Computed values

| crystal | space group | system | method | remark | result |
|---|---|---|---|---|---|
| Pca21-phase ZrO2 doped with 12.5% Y and 6.25% Si (cation-site basis) and containing 3.12% compensating O vacancies (O-site basis) | - | stress-free, one quasi-random Zr26Y4Si2O62 cell | r²SCAN+rVV10 | not checked against measurements | calculated Eg (counting any defect levels) 4.24 eV |
| NO adsorbed on bare monoclinic HfO2(-111) | - | coverage 0.76 per nm², intact | r²SCAN+rVV10 | - | net atoms-in-molecules (Bader) charge on the adsorbate -0.03 e; adsorption-induced vacuum level shift -0.17 eV; size of the Hirshfeld-partitioned spin moment on the adsorbed species 0.92 μB |
| HBr-adsorbed bixbyite In2O3(111) (6.8 HBr/nm², initially bare) | - | 1.78 nm² cell | r²SCAN+rVV10 | a rebuilt layer, which a real surface needn't reach | modification-induced vacuum level shift, measured against the potential deep inside the slab 1.53 eV |
| monoclinic ZrO2(010) between TiN(001) electrodes with 5.5 more O per nm² | - | Ti atom (bonded to 2 O at 1.91 to 1.95 Å and 5 N at 2.07 to 2.59 Å; 0.4 Å outside the electrode's outer plane) in a stack | PBEsol ΔSCF on r²SCAN geometries | atoms' shifts narrowly missed their lab check; one small model of the interface | BE(Ti 2p3/2) from the Fermi level after calibration against a single measured line 456.69 eV; Ti 2p chemical shift from the mean binding energy in the electrode interior 1.20 eV; initial-state (IS) term of the Ti 2p core-level shift (CLS) with the mean line inside the electrode set to zero 1.10 eV; Ti 2p BE shift due to final-state effects, relative to the mean BE inside the electrode 0.10 eV |
| neutral V atom interacting with a neutral Ba atom in vacuum | - | lowest electronic state found, relative to the separate atoms | scalar-relativistic PBE0 | not checked against measurements | E_int at R = 1.3 Å 47.83 eV; E_int at R = 1.4 Å 31.53 eV; E_int at R = 1.5 Å 20.72 eV; E_int at R = 1.6 Å 13.50 eV; E_int at R = 1.8 Å 5.423 eV; E_int at R = 2 Å 1.769 eV |
| amorphous oxide with a metal composition of In:Ga:Zn = 5:1:6 | - | In atom (neighbours O at 2.07, 2.15, 2.17, 2.20, 2.28 and 2.30 Å; nearest metal Zn at 2.90 Å; 3.91 Å from the defect) at interstitial H (charge 0; as H on metal; nearest metals Zn at 1.6 Å, Zn at 1.8 Å, Zn at 2.4 Å, Zn at 3.2 Å and Zn at 3.3 Å) | DFT (r2SCAN) | a learned potential made the glass; the structure isn't a minimum in HSE06; this form is never the stable one in HSE06 | s-projected atomic spin population (PAW sphere) -0.001 electrons; on-site p spin magnetisation within the PAW radius -0.001 electrons; net spin of d character in the atom's projector augmented-wave sphere 0.001 electrons |
| gas-phase silylation reaction GaF3 + SiH2Cl2 → Ga(SiHCl2)F2 + HF | - | - | CCSD(T)//ωB97X-D3(BJ) | not checked against measurements | reaction enthalpy ΔHr (298 K) 48.1 kJ mol⁻¹ |
| Ge(100)-(2×1) with 0.5 ML OH and 0.5 ML H (one of each on every dimer, OH all on one side of the row) | - | band of the Ge-O stretch of OH bonded to Ge (one mode per cell) at the reacting site after the step O-H* + Hf(NEtMe)4 → O-Hf(NEtMe)3* + HNEtMe, 1.3 nm² cell | rev-vdW-DF2 | not checked against measurements; the product may have lower forms | IR intensity per cell with the field normal to the surface 11 km/mol |
| binding of neutral C4H6O6 to [As(OH)3] in water yielding [As(C4H4O6)(OH)] and 2 H2O | - | ligand, in any protonation state: L-tartrate | r²SCAN-D4/SMD//B3LYP-D4 with 12 explicit outer waters | not checked against measurements, and ωB97M-V/SMD's mean absolute error on binding constants is 1.8 log units; a structure keeps a stray imaginary mode | base-10 logarithm of the equilibrium constant at 25 °C 0.4 |
| aqueous oxidation of the Si-Si bond of SiH(SiH3)2-SiH3 (a cluster model of silicon) by H2O2 with H3O⁺ | - | 3 further explicit waters, etchant at 1 mol/L, its parts already together, one-step oxidation | LC-ωPBE-D3(BJ)/SMD//B3LYP-D4 | this method missed its lab check | free energy of the pre-reaction complex with respect to the isolated reactants at 25 °C 18.1 kJ mol⁻¹; Gibbs energy of the transition state relative to the separated reactants (2 Si-O bonds form, Si-Si breaks, O-O breaks and 2 H transfers, 25 °C) 165.1 kJ/mol; Gibbs free energy of the product complex relative to the separated reactants at 25 °C -460.9 kJ mol⁻¹ |
| InGaZnO4 in a low-density amorphous state at 5.24 g/cm³ | - | Ga atom (bonded to 4 O; 4.00 Å from the defect) at an O vacancy (charge 0; the missing O was bonded to 2 Ga and 2 Zn; nearest metals Ga at 1.5 Å, Ga at 1.6 Å, Zn at 2.5 Å, Zn at 3.3 Å and Zn at 3.6 Å) | DFT (r2SCAN) | not checked against measurements; a learned potential made the glass; with the core hole its sign may differ | Ga 1s binding energy shift in the initial-state approximation, relative to the Ga mean in the pristine film 0.00 eV; Ga 1s BE shift (initial state only, same atom, defective minus pristine) -0.07 eV |
| Si(100)-(2×1), with one H on each dimer atom | - | reaction Si-H* + GaMe3 → Si-GaMe2* + CH4 (ligand exchange on a hydrogen-ended surface), 1.18 nm² cell | transition-state theory on HSE06-D3(BJ)//r²SCAN+rVV10 | not checked against measurements | log10 of the rate coefficient in s⁻¹ for crossing the barrier out of the adsorbed state at 300 °C 3.0; log10 of the rate coefficient in s⁻¹ for crossing the barrier out of the adsorbed state at 400 °C 4.4 |
| gas-phase dissociative ionization e⁻ + Al(C5Me5)Me → AlMe⁺ + C5Me5 + 2 e⁻ | - | - | r²SCAN-D4//ωB97X-D3(BJ) | not checked against measurements | 0 K thermochemical threshold energy 9.58 eV |
| the reaction C2* → 2 C* on Si-terminated IrSi(011) (axes b < a < c) | - | - | harmonic transition-state theory on optB88-vdW//rev-vdW-DF2 | the same calculation in rev-vdW-DF2 missed its lab check on barriers; a lower path, on which other bonds change too, may exist | log10(kf/s⁻¹) at 200 °C -12.8; log10(kf/s⁻¹) at 300 °C -8.3; log10(kf/s⁻¹) at 400 °C -5.1; log10(k_rev/s⁻¹) at 300 °C, per site at unit coverages 6.1 |
| CsCl-type IrAl(110) surface with a 0.75 ML homoepitaxial adlayer of randomly occupied lattice sites | - | mean of 2 samples, 101 Å² surface cell | PBEsol+SOC + Boltzmann transport | the same calculation in r2SCAN missed its lab check on pure metals; a wider cell would probably scatter more | drift-momentum loss fraction 1 − p on electron scattering (specular = 0) 0.463; ⟨Δρ·d⟩ per surface, average over current directions, thick film 20.07 μΩ cm nm; thickness-normalized surface resistivity contribution, Δρ·t per surface, thick film, [001] current direction 17.39 μΩ cm nm; thickness-normalized surface resistivity contribution, Δρ·t per surface, thick film, [1-10] current direction 22.66 μΩ cm nm |
| reaction Ir(acac)3(g) + 3/2 SiH(CH3)3(g) → Ir(s) + 3/2 SiH3OC(CH3)(CHC(CH3)(O))(g) + 3/2 Hacac(g) + 9/4 C2H4(g) | - | Hacac: acetylacetone (enol), acac: acetylacetonate | ωB97M(2) with measured sublimation enthalpies | the same calculation in ωB97M-V missed its lab check | enthalpy change of the reaction at 298 K 3.40 eV |
| the aqueous conversion of [Ge(H2PO4)2(OH)2(H2O)] (trigonal bipyramidal, singlet, ligand bound by 2 phosphoryl O, protonated at phosphoryl O ×4) to [Ge(H2PO4)2(OH)2] (tetrahedral, singlet, ligand bound by 2 phosphoryl O, protonated at phosphoryl O ×4) | - | balanced by liquid water; ligand, in any protonation state: phosphate | r²SCAN-D4/SMD//B3LYP-D4 with no outer waters | not checked against measurements | change in standard Gibbs free energy at 25 °C -1.7 kJ mol⁻¹ |
| the reaction Al(CH3)2ClI* → Al(CH3)2I* + Cl* on Al/Sc-terminated Al3Sc(111) | - | - | optB88-vdW//rev-vdW-DF2 | the same calculation in rev-vdW-DF2 missed its lab check | barrier height from the adsorbed reactant to the transition state 0.30 eV |
| W_3 supported on α-cristobalite SiO2(101) at a surface NH2 coverage of 4.9 nm⁻² | - | lowest form found, unreacted with the surface | r²SCAN+rVV10 | this method missed its lab check; rests on an intact structure that is metastable against reacting with the surface; the surface is metastable, as it has a lower form | energy per atom relative to the bulk metal 4.78 eV; E_bind per atom, free-atom reference (positive = stable) 3.57 eV |
| bare (0001) face of ruthenium | - | reaction Ru(tmm)(CO)3 → Ru(tmm)(CO)2* + CO* (Ru(tmm)(CO)3 = tricarbonyl(trimethylenemethane)ruthenium) at a full inhibitor layer of trimethoxy(propyl)silane (bound by Si(nPr)(OMe)3 → SiC6H15O3* + ½ H2; 1.9 per nm²), less one molecule per cell,, 1.57 nm² cell | optB88-vdW//r²SCAN+rVV10 | not checked against measurements; other bonds change too | ΔE‡ relative to the separated reactants -3.31 eV; transition-state energy difference between the inhibited and uninhibited surfaces (inhibited − uninhibited, each at its best site) -0.16 eV; ΔEr for forming the adsorbed products from the non-interacting reactants -3.43 eV |
| niobium nitride | P-6m2, #187 | vacancy-assisted Al migration, on N's site, paired with a vacancy of N | optB86b-vdW on r²SCAN geometries | not checked against measurements; an upper bound; activation energies built on it missed their lab check | migration barrier within the (001) plane 3.15 eV; upper bound on the barrier to 3D long-range migration, Em 5.24 eV; E_saddle,max (solute hops) − E_min (solute–vacancy pair) 0.84 eV |
| zinc-blende boron arsenide | - | Ti-for-B substitution (Ti_B), neutral, 1 unpaired electron, Ti relaxed off the site, like an interstitial beside a vacancy, 1e20 defects/cm³, 300 K, relaxation-time approximation | HSE06 (partly with r²SCAN force constants) + T-matrix and Boltzmann transport | the same calculation in r2SCAN missed its lab check; leaves out scattering by the defect's spin or reorientation; rough, as its electronic state depends on the k-points | frequency below which phonons carry 50% of the heat 1.1 THz; phonon mean free path at 50% cumulative thermal conductivity 2500 nm |
| hexagonal germanium dioxide | - | Cu interstitial (Cu_i) | DFT (r2SCAN) | this charge state isn't settled | distance between Cu and its nearest neighbor O in the 0 charge state 1.84 Å |
| reactant complex of the gas-phase oxidative addition Ir(acac) + HCl → IrH(acac)Cl | - | singlet; acac: acetylacetonate | PBE0-D3(BJ)//ωB97X-D3(BJ) | not checked against measurements | H − H(separated reactants) at 298 K -90.7 kJ mol⁻¹ |